First-principles data

crystal	space group	functional	volume per atom [A^3/atom]
AgRhBa4	C2/c	r2SCAN meta-GGA	41
FeMg14CaO16	P4/mmm	r2SCAN+U	10